First-principles data

1. cubic MnMgRb2F6 (Fm-3m, cubic), spins ferromagnetic: vdW-DF-cx (remark: doubtful: it includes the strain energy of another functional's geometry) ΔH_f -3.09 eV/atom
2. rhombohedral AlRhSr2 (R3m, rhombohedral): MACE-MPA-0 (machine-learned potential) ΔH_f -0.46 eV/atom
3. triclinic C6H6Br2N2O (P-1, triclinic): DFT-LDA (remark: doubtful: it includes the strain energy of another functional's geometry) ΔH_f -0.32 eV/atom
4. monoclinic HgNbI4 (C2/m, monoclinic): PET-MAD-S 1.6 (machine-learned potential) (remark: doubtful: it includes the strain energy of another functional's geometry) ΔH_f -0.55 eV/atom
5. Ti8P2Sb5As (Fmm2): DFT-LDA (remark: doubtful: it includes the strain energy of another functional's geometry) ΔH_f -0.69 eV/atom
6. Sn3Pb2Si (P3m1): DFT-LDA (remark: doubtful: it includes the strain energy of another functional's geometry) ΔH_f 0.22 eV/atom
7. monoclinic GaNi2S3 (Cm, monoclinic): r²SCAN ΔH_f -0.59 eV/atom
8. orthorhombic Zr2TaSiGe (Pmc2_1, orthorhombic): PET-MAD-S 1.6 (machine-learned potential) ΔH_f -0.83 eV/atom
9. monoclinic WAsS5 (C2/c, monoclinic): r2SCAN+SOC (remark: doubtful: it includes the strain energy of another functional's geometry) ΔH_f -0.17 eV/atom
10. tetragonal Al2SSe2 (I4_1md, tetragonal): BLYP (remark: doubtful: it includes the strain energy of another functional's geometry) ΔH_f -1.06 eV/atom
11. LiAlSe2 (Aem2): HSE ΔH_f -1.19 eV/atom
12. orthorhombic WZr2Ge6 (C222, orthorhombic): GGA-PBEsol ΔH_f -0.43 eV/atom
13. orthorhombic Pb2MgCaP4 (Ama2, orthorhombic): GGA-PBEsol ΔH_f -0.07 eV/atom
14. Mg3RuPd2InGa2 (Amm2): r²SCAN ΔH_f -0.45 eV/atom
15. Sn3SSe2Te3 (P3m1): LAK (remark: doubtful: it includes the strain energy of another functional's geometry) ΔH_f -0.13 eV/atom
16. hexagonal Zn4TaSc (P6_3mc, hexagonal): HSE ΔH_f -0.08 eV/atom
17. tetragonal Co4Sc5Si (P4/mmm, tetragonal): HSE ΔH_f -0.55 eV/atom
18. TlRbK2Cl4 (P2/m): r²SCAN ΔH_f -1.95 eV/atom
19. trigonal NiPt2Hf3Si3 (P3m1, trigonal): WC (remark: doubtful: it includes the strain energy of another functional's geometry) ΔH_f -0.94 eV/atom
20. tetragonal CuCsBr2 (P4/nmm, tetragonal): PBEsol+D3(BJ) ΔH_f -1.33 eV/atom
21. monoclinic TaBiSr2O6 (C2/m, monoclinic): GGA-PBEsol ΔH_f -2.64 eV/atom
22. monoclinic Cu6AgCo (P2/m, monoclinic): SevenNet-l3i5 (machine-learned potential) ΔH_f 0.13 eV/atom
23. trigonal Rh3Mn2As (P-3m1, trigonal): vdW-DF-C09 ΔH_f -0.16 eV/atom
24. trigonal Cu2YLaSi2 (P-3m1, trigonal): BEEF-vdW ΔH_f -0.65 eV/atom
25. monoclinic AgLa2P2O (C2/m, monoclinic): rMS-RPBEl (remark: doubtful: it includes the strain energy of another functional's geometry) ΔH_f -1.68 eV/atom
26. cubic FeMn3Co4 (Im-3m, cubic): GGA-PBEsol ΔH_f 0.01 eV/atom
27. CoPb2 (Fddd): vdW-DF2 (remark: doubtful: it includes the strain energy of another functional's geometry) ΔH_f 0.53 eV/atom
28. orthorhombic CuCo3 (Pmmn, orthorhombic): MACE-MPA-0 (machine-learned potential) ΔH_f 0.11 eV/atom
29. monoclinic HgAu2GeTe2S2 (C2, monoclinic): GGA-PBEsol ΔH_f -0.03 eV/atom
30. monoclinic Ba2CPNIBr (Pm, monoclinic): vdW-DF-C09 (remark: doubtful: it includes the strain energy of another functional's geometry) ΔH_f -1.44 eV/atom
31. Hf3Ni (Cmcm): BEEF-vdW (remark: doubtful: it includes the strain energy of another functional's geometry) ΔH_f -0.23 eV/atom
32. rhombohedral HfScP2 (R-3m, rhombohedral): HSE (remark: doubtful: it includes the strain energy of another functional's geometry) ΔH_f -1.57 eV/atom